Boltzmann equation in PBEsol predicts that MgCo2Mn2O8 (Imm2) (temperature: 300) has an average phonon linewidth-to-frequency ratio at 300 K from the Boltzmann transport equation with PBEsol of 0.55 % and a relative contribution of phonon coherences to the lattice thermal conductivity at 300 K (BTE, PBEsol) of 0.58 %.